Simulation summary

With TASK, we obtain for V_O + Cl near the interface of o-HfO2(100) on amorphous SiO2 (0.3 Å into the orthorhombic HfO2 from interface 1) (remark: one site in one model; the passivant doesn't stay bonded at the defect; includes a wider rearrangement of the stack; its depth differs with its charge; the same calculation in HSE06 missed its lab check) a transition level above valence band of orthorhombic HfO2 (+3/+1) of 0.98 eV.